Computed values

## ordered PbZr$_{0.5}$Ti$_{0.5}$O$_3$ (space group R3m, #160), Br substitutional on O (Br$_{\mathrm{O}}$), on the 9b site with 1 Ti + 1 Zr neighbours at a mean 2.05 Å
DFT-r2SCAN results
nearest-neighbor Br-Ti distance (charge state +1): 2.43 Å
bromine displacement from the lattice site in the +1 charge state: 0.39 Å